Simulation summary

At the r2SCAN level, Ba₂AuN in Cmcm, No. 63 (+1% isotropic strain within the (001) plane) shows a distance from nitrogen to the furthest atom in its first coordination sphere of 2.838 Å and a strain along the (001) plane normal of -1.044 %.
According to r2SCAN, W₃Nb₃Pt₂ in Pmm2, No. 25 has a mass per unit volume of 15.42 g/cm³, an average distance from each atom to its closest neighbor of 2.605 Å, an a of 5.066 Å, a b lattice parameter of 5.093 Å, a lattice parameter c of 5.094 Å and an average nearest-neighbor distance at the 14-coordinate W site of 2.952 Å.
At the HSE06 level, chalcopyrite cadmium tin diphosphide (+3% biaxial (001) strain at constant perpendicular cell length) shows a calculated minimum direct band gap of 0.844 eV, a strain-induced change in total energy of 18.48 meV/atom and an average in-plane normal stress (+ tensile, − compressive) of 3.807 GPa. In experiments on CdSnP2 (chalcopyrite, I-42d), the band gap is 1.16 eV (300 K, direct, undoped).
At the PET-OMat-S (machine-learned potential) level, MgPb₄Se₄Te in I4mm, No. 107 shows a lowest optical phonon frequency at Γ (imaginary shown as negative) of -117.9 cm⁻¹.
According to BEEF-vdW, Mo₂Ag₂CuAl₃ in P4mm, No. 99 has an atomic volume of 15.7 A^3/atom.
According to PET-OMat-S (machine-learned potential), HfSiGe₂ in Amm2, No. 38 has an E_form of 0.25 eV per atom.
At the BLYP+D3 level, In₂Al₅As₄Sb₃ in R3m, No. 160 (with the lattice vectors of Ga₂Al₅As₄Sb₃) (remark: doubtful: the gap is so narrow that the bands may be crossed or inverted) shows a calculated band gap of 0.03 eV.
At the WC level, Y₆As₂SbBi₃ in C2/m, No. 12 shows a density of electronic states g(E) within roughly 0.4 eV on either side of the Fermi level of 0.178 states/eV per atom.
According to r2SCAN, Sc₂AlBN₄ in Pm, No. 6 (with the lattice vectors of Ga₂AlBN₄) has a calculated band gap of 2.42 eV.
At the rev-vdW-DF2 level, Mg₂Al₂Se₅ in P3̄m1, No. 164 ([11̄00]–[0001] shear strain: +4.5%) shows a hole effective mass (harmonic mean over directions) of 0.715 m_e, a strain-induced change in total energy of 1.430 meV/atom and a τ of 0.292 GPa.
At the r2SCAN level, LaMn₃O₄ in Pm3̄n, No. 223 shows an E_form of -2.17 eV per atom.
According to r2SCAN+rVV10, WPt₂S₄Se₂ in P3m1, No. 156 has an E_form of -0.45 eV per atom.